Compound; Symmetry; Case; Functional; Remark; Result
elementary step IrH(PF3)4* → Ir(PF3)4* + H* at the Al/Ir-terminated (110) surface of IrAl; -; -; optB88-vdW//rev-vdW-DF2; this method puts whole depositions too far uphill; reaction energy with each species adsorbed separately -0.99 eV
clean Ru(0001) surface; -; "band of the bend of NH bonded to N and two Ru (the lower in wavenumber of 2 such; one mode per cell) at the reacting site after the step N2H4 → NHNH2* + H* (N2H4 dissociates at a bond to H), in-plane cell area of 1.0 nm²"; r2SCAN+rVV10; "not checked against measurements; the product may have lower forms"; IR intensity per cell from the dynamic dipole normal to the surface 0.0 km/mol
(3NH2 + NH3)/AlN(0001) with one adsorbate on each top-layer Al; -; B atom (bonded to 3 Cl, and to N of the surface) of intact adsorbed BCl3, surface coverage 1.00 nm⁻²; PBEsol ΔSCF on r2SCAN+rVV10 geometries; "not checked against measurements; the slab has an unscreened polarization field"; B 1s BE shift from B with 3 bonded Cl neighbors in BCl3 vapor -3.37 eV
Cu_Co in CoSi(100) (Co/Si-terminated, site depth 0.1 Å); -; -; BEEF-vdW on rescaled rev-vdW-DF2 geometries; the same calculation in rev-vdW-DF2 missed its lab check on pure metals; ΔE_seg (this site minus the equivalent site at 4.3 Å depth) -0.94 eV
a-InGaZnO4 (cooling rate 270 K/ps); -; "In atom (neighbours O at 2.05, 2.07, 2.17, 2.24 and 2.26 Å; nearest metal Ga at 3.11 Å; 2.27 Å from the defect) at an O vacancy (charge +2; the missing O was bonded to 3 In; nearest metals In at 2.3 Å, In at 2.5 Å, In at 2.7 Å, In at 3.2 Å and Ga at 3.5 Å)"; HSE06 on r2SCAN geometries; "such values missed their lab check, which had only other elements; a learned potential made the glass"; "¹¹⁵In NQCC (C_Q) 337 MHz; asymmetry parameter of the nuclear quadrupole interaction 0.28"
polar orthorhombic Hf0.5Zr0.5O2 (space group 29) with a cation-site Si fraction of 6.25%; -; ε = -3% (biaxial), (001) film, Hf15Zr15Si2O64 SQS supercell, uniform P reversal along the tetragonal-mediated path; r2SCAN+rVV10; -; "mean anion displacement relative to the cations 0.569 angstrom; average dynamical charge per anion along the switching path -2.02 e"
amorphous indium gallium zinc oxide (In:Ga:Zn = 1:1:4 in atomic ratio) with interstitial hydrogen; -; independent structural model 2 with 156 atoms; DD-PBE0 + transition-state theory with r2SCAN prefactors; "a learned potential made the glass; the activation energy is too high, to judge by measurements"; "diffusion activation energy of the defect (charge state +1, 100–400 °C) 1.28 eV; log10 of the Arrhenius prefactor of the diffusivity in cm²/s for charge +1 between 100 and 400 °C -1.0"
the gas-phase dissociative ionization e⁻ + Al(NEt2) → Al + NEt2⁺ (rearranged) + 2 e⁻; -; -; B2GP-PLYP-D3(BJ)//ωB97X-D3(BJ); not checked against measurements; thermochemical reaction threshold ΔE(0 K) 8.77 eV
*RuO2 → *RuO + *O on RuAl(100) (Al-terminated); -; -; harmonic transition-state theory on r2SCAN+rVV10//rev-vdW-DF2; "the same calculation in rev-vdW-DF2 missed its lab check on barriers; an earlier saddle may be higher; only an estimate, as no saddle converged"; "log10 of the rate constant of the forward reaction in s⁻¹ at 200 °C 2.8; log10 of the rate constant of the forward reaction in s⁻¹ at 300 °C 4.4; log10 of the rate constant of the forward reaction in s⁻¹ at 400 °C 5.6; log10(k_rev/s⁻¹) at 300 °C, per site at unit coverages 8.3; base-10 logarithm of the reactive sticking coefficient at 300 °C 0.0"
vacancy-compensated Mg-doped Pca2₁ Hf0.5Zr0.5O2, Mg on 3.12% of cation sites and vacancies on 1.56% of O sites; -; biaxially strained (0%) (111) film, single Zr16Hf15MgO63 SQS, coherent polarization reversal, O-crossing path through Pbcm (cation planes traversed); HSE06 on r2SCAN+rVV10 geometries; -; calculated electronic band gap (at the transition state) 5.03 eV
low-k OSG Si-O scission by HF2⁻(aq) with NH4⁺(aq) (cluster model Si(OSiH3)2(CH3)-OSiH3); -; with 3 extra water molecules treated explicitly, 1 mol L⁻¹ preassembled etchant, via an associative pathway; PBE0-D3(BJ)/SMD//B3LYP-D4; "this method missed its lab check; in ωB97M-V/SMD it lies below a neighboring minimum, so is no barrier from that side"; "G(TS1) − G(separated reactants) for Si–F formation at 25 °C 71.5 kJ mol⁻¹; ΔG_TS2 (Si-O breaking + H transfer, T = 25 °C, relative to the free reactants) 68.8 kJ mol⁻¹"
Sc-substituted GaN in the zinc blende structure, with a Sc cation site fraction of 12.5%; -; fully relaxed Ga42Sc6N48 supercell, one special quasi-random structure; r2SCAN+rVV10; the same calculation in HSE06 missed its lab check; calculated electronic band gap (counting any defect levels) 2.54 eV
CuAu-ordered GaAlAs2; P-4m2; N on As's site, an ordered alloy; hybrid DFT (HSE06); -; only stable charge state 0.00 e
SiH2OC(CH3)(CHC(CH3)(O))/Ir(211); -; -; optB88-vdW//rev-vdW-DF2; "the same calculation in rev-vdW-DF2 missed its lab check; a pose with a barely broken bond is lower; some starts fell apart, so it may be short-lived"; formation energy w.r.t. CH4(g) + H2O(g) + SiH4(g) + H2(g) 1.32 eV
alpha-alumina; R-3c, #167; Ge_Al, q = -3, Ge relaxed off-site, no electron–phonon scattering, defect density 1e20 cm⁻³; PBEsol (partly with r2SCAN force constants) + T-matrix and Boltzmann transport; the same calculation in r2SCAN missed its lab check on dopants that give free carriers; "average phonon-defect scattering rate at 2 THz due to the mass difference only 0.27 ns⁻¹; average phonon-defect scattering rate at 3 THz due to the mass difference only 1.9 ns⁻¹; average phonon-defect scattering rate at 4 THz due to the mass difference only 9.9 ns⁻¹; average phonon-defect scattering rate at 6 THz due to the mass difference only 140 ns⁻¹; average phonon-defect scattering rate at 8 THz due to the mass difference only 77 ns⁻¹; average phonon-defect scattering rate at 12 THz due to the mass difference only 35 ns⁻¹"
O vacancy holding one H in amorphous Ga-Zn oxide (Ga:Zn = 5:1); -; average of 14 sites, each coordinated by 3 Ga; hybrid DFT (HSE06); "a learned potential made the glass; not checked against measurements"; lowest elementary-step migration energy of metal-bound H to another metal, charge +1 1.44 eV
gaseous Re(OH)4⁻; -; triplet, anion of: tetrahydroxorhenium; B2GP-PLYP-D3(BJ)//ωB97X-D3(BJ); "the singlet is spin-contaminated, so the true gap is probably about twice this; a ground state's spin is unsure"; singlet–triplet electronic energy gap (E_S − E_T) 0.34 eV
zinc-blende GaSb; F-43m; Cl on Sb's site; hybrid DFT (HSE06); -; "closest chlorine–gallium distance, charge state +2 2.50 angstrom; distance of the Cl atom from the lattice site, charge +2 0.35 angstrom; closest chlorine–gallium distance, charge state 0 2.49 angstrom; distance of the Cl atom from the lattice site, charge 0 1.03 angstrom; closest chlorine–gallium distance, charge state -1 2.45 angstrom; distance of the Cl atom from the lattice site, charge -1 1.32 angstrom"
HfF4(100) with one added HfF4 unit; -; reaction Hf(hfac)4* → Hf(hfac)4(g) at the added Hf atom (originally bonded to 6 F), surface area of 1.52 nm² per cell; HSE06-D3(BJ)//r2SCAN+rVV10; "not checked against measurements; crowded by its periodic images"; E_des of the etch product 1.46 eV
amorphous Si3N4 with 4.3 NH2 and 4.3 NH per nm²; -; reaction N-H* + SiMe3(NMe2) → N-SiMe3* + HNMe2 (SiMe3(NMe2) = (dimethylamino)trimethylsilane), 1.16 nm² cell; rev-vdW-DF2//r2SCAN+rVV10; "not checked against measurements; its edge-sharing tetrahedra may be unusually reactive; one patch of a glass that a learned potential made; the slab has a lower form"; "reaction energy before product desorption, relative to the separated reactants -0.78 eV; energy of the separated products relative to the separated reactants -0.34 eV; byproduct desorption energy, E_des 0.45 eV"
gas-phase dissociation TeH(OMe) → Te(OMe) + H; -; -; r2SCAN-D4//ωB97X-D3(BJ); not checked against measurements; bond dissociation energy at 0 K 2.55 eV
dissociation of adsorbed CH3O into adsorbed CH3 and O on Mo/N-terminated β-Mo2N(001); -; -; harmonic transition-state theory on rev-vdW-DF2; this method missed its lab check on barriers; "log10 of the rate constant of the forward reaction in s⁻¹ at 200 °C -0.4; log10 of the rate constant of the forward reaction in s⁻¹ at 300 °C 1.9; log10 of the rate constant of the forward reaction in s⁻¹ at 400 °C 3.6; log10(k_rev/s⁻¹) at 300 °C, per site at unit coverages -4.4"
amorphous multicomponent oxide with In, Ga and Zn cations in a mole ratio of 2:2:1; -; O atom (neighbours Ga at 1.87 Å (which has 4 O), Ga at 1.87 Å (5 O), Ga at 1.90 Å (5 O)), melt-quench model no. 2, without defects, 1 eV smearing, energy calibration from the experimental ZnO peak position; LAK with a full core hole on r2SCAN geometries; "such values missed their lab check; a learned potential made the glass"; "O K-edge absorption onset at a cross section of 0.25 Mb 533.32 eV; normalized first moment of the O K-edge XAS spectrum over 528–548 eV 538.58 eV; O K-edge XAS peak position (1st of 2 peaks) 535.6 eV; O K-edge absorption peak energy (2nd of 2 peaks) 537.7 eV"
wurtzite GaN; P63mc; Sc on Ga's site, neutral, 1e20 defects/cm³; r2SCAN + T-matrix and Boltzmann transport; this method missed its lab check; "average phonon-defect scattering rate at 1 THz due to force-constant changes only 0.065 ns⁻¹; average phonon-defect scattering rate at 1.5 THz due to force-constant changes only 0.33 ns⁻¹; average phonon-defect scattering rate at 2 THz due to force-constant changes only 1.1 ns⁻¹; average phonon-defect scattering rate at 3 THz due to force-constant changes only 7.1 ns⁻¹; average phonon-defect scattering rate at 4 THz due to force-constant changes only 38 ns⁻¹; average phonon-defect scattering rate at 6 THz due to force-constant changes only 9.2 ns⁻¹"